DFT results

Compound, Symmetry, System, Theory, Remark, Energy per atom referenced to the P-4m2-ordered phase with 100% unlike pairs [meV/atom]
Ti2Rh2Co2ZnAl, P-4m2, P-4m2 order with 67% unlike pairs, MS-B86bl, doubtful: it includes the strain energy of another functional's geometry, 64.42